Calculated properties

When Mo((CH3)3CN)2(N(CH3)2)2 adsorbed on Si-terminated tetragonal MoSi2(112) precovered with 3.6 I per nm² (periodic surface cell of 1.65 square nanometres) is calculated with r2SCAN+rVV10//rev-vdW-DF2 (remark: the same calculation in rev-vdW-DF2 missed its lab check on clean surfaces), the adsorption energy E_ads (negative = bound) is -3.11 eV. When P-doped Si₃Ge (P-4m2, 1.04% of Si sites substituted, 3.8×10²⁰ cm⁻³) (ordered alloy, periodic neutral dopants, site beside 4 Si, r2SCAN lattice of the undoped material, site symmetry -42m, SOC not included) is calculated with TASK on r2SCAN geometries (remark: not checked against measurements; another form is close in energy, and other methods may prefer it), the EC at 0.33 of ΓZ minus E_CBM (undoped host) is 0.254 eV and the Δ(E_valley − E_CBM) on doping for the conduction valley at fraction 0.33 from Γ toward Z is -0.011 eV. When the aqueous cleavage of the Si-Si bond of Si(OH)F-Si on an edge of a ten-atom cage cut from silicon and capped with H, as on a (100) face (a cluster model of silicon) by acid hydrolysis with H3O⁺ (3 further explicit waters, etchant at 1 mol/L, associative path) is calculated with ωB97M-V/SMD//B3LYP-D4 (remark: this method missed its lab check; the change with temperature is unreliable; probably too high, as the hydronium must stay beside the bond), the Gibbs free energy barrier at 80 °C (largest rise from the reactants or any preceding minimum) is 131.3 kJ/mol, the log10 of the per-bond transition state theory rate in s⁻¹ at 80 °C in 1 M etchant is -6.5, the Gibbs free energy barrier at 160 °C (largest rise from the reactants or any preceding minimum) is 149.0 kJ/mol and the log10 of the per-bond transition state theory rate in s⁻¹ at 160 °C in 1 M etchant is -5.0. We ran rev-vdW-DF2 on the band of the C-C stretch of CH3 bonded to C (mixed with the C-C stretch of C bonded to three C and Ru; the lower in wavenumber of 2 such; one mode per cell) at the reacting site after the step Ru(dmbd)(CO)3 → Ru(dmbd)(CO)2* + CO* (dmbd = 2,3-dimethylbutadiene) on bare W(110) (1.1 nm² cell) (remark: not checked against measurements; the product may have lower forms) and found that its out-of-plane IR intensity per cell is 1.2 km/mol. When vacancy-assisted gold migration in RuSi [No. 221] (substitutional on the Si site, paired with a Si vacancy, chemical potentials limited by the elemental phases or spontaneous vacancy formation, competing compounds neglected) is calculated with PBEsol on r2SCAN geometries (remark: the same calculation in r2SCAN missed its lab check; may not be converged with the cell's size; diffusion in real samples may be far faster), the activation energy for diffusion including vacancy formation in the ruthenium-rich limit is 2.44 eV and the activation energy for diffusion including vacancy formation in the silicon-rich limit is 3.36 eV. We ran ωB97X-D3(BJ) on the gas-phase silylation NiCl2 + SiH2Cl2 → Ni(SiHCl2)Cl + HCl (remark: an atom bridges the metal and another atom in the product) and found that its ΔSr(T = 298 K, P = 1 bar) is -6.7 J/(mol K) and its zero-point vibrational energy contribution to the heat of reaction is -4.8 kJ/mol. We ran CCSD(T)//ωB97X-D3(BJ) on the gas-phase ion-pair formation e⁻ + TiCp(OMe) → TiCp⁺ + OCH3⁻ + e⁻ (remark: not checked against measurements) and found that its thermochemical reaction threshold ΔE(0 K) is 9.23 eV. We ran collision-limit rate theory on PBE0-D3(BJ)//ωB97X-D3(BJ) on the insertion reaction YCl₃ + SiCl₂ → Y(SiCl₃)Cl₂ in the gas phase (remark: the same calculation in ωB97M-V missed its lab check on rates; no saddle was found, and the real rate may be far lower; a species has a lower isomer; may be far slower at low pressure; the bond is only partly broken in the product) and found that its log10 rate constant (upper bound, cm3 molecule-1 s-1, 100 °C, high-P limit) is -9.6, its log10 rate constant (upper bound, cm3 molecule-1 s-1, 200 °C, high-P limit) is -9.5, its log10 rate constant (upper bound, cm3 molecule-1 s-1, 300 °C, high-P limit) is -9.5 and its log10 rate constant (upper bound, cm3 molecule-1 s-1, 400 °C, high-P limit) is -9.4. When an O atom (bonded to 1 In, 1 Ga and 2 Zn at 1.93 to 2.25 Å) in amorphous In-Ga-Zn oxide (In:Ga:Zn = 5:1:6) (defect-free, quenched sample 6) is calculated with r2SCAN with semicore states (remark: such values missed their lab check; a learned potential made the glass), the ¹⁷O NMR quadrupolar coupling parameter C_Q is -1.51 MHz. We ran harmonic transition-state theory on optB88-vdW//rev-vdW-DF2 on the reaction Zn(C2H5)(acac)* → Zn(C2H5)* + acac* on Co(0001) (acac: acetylacetonate) (remark: the same calculation in rev-vdW-DF2 missed its lab check on barriers; the path may not begin at the reactant's pose; no saddle, as the path falls straight to the products) and found that its base-10 logarithm of the per-site reverse rate constant in s⁻¹ at 300 °C and unit coverages is 9.1 and its log10 of the reaction probability per incident gas molecule at 300 °C is 0.0. When the aqueous half-reaction [TiCl(OH)₃(H₂O)₂] + e⁻ ⇌ [TiCl(OH)₃(H₂O)₂]⁻ is calculated with PBE0-D3(BJ)/SMD//B3LYP-D4 with 12 explicit outer waters (remark: the method's mean absolute error on like measurements is 0.19 V), the standard electrode potential vs SHE is -0.38 V. We ran harmonic transition-state theory on rev-vdW-DF2 on the reaction SiHI* → SiH* + I* on Si/Ti-terminated Ti5Si3(0001) (remark: this method missed its lab check on barriers; the program warned about an electronic state; the barrier may be far too high, as the top wasn't joined to the reactant; no saddle, as the path falls straight to the products) and found that its log10 of the rate constant of the forward reaction in s⁻¹ at 200 °C is 4.2, its log10 of the rate constant of the forward reaction in s⁻¹ at 300 °C is 5.7, its log10 of the rate constant of the forward reaction in s⁻¹ at 400 °C is 6.7 and its base-10 logarithm of the per-site reverse rate constant in s⁻¹ at 300 °C and unit coverages is -3.7.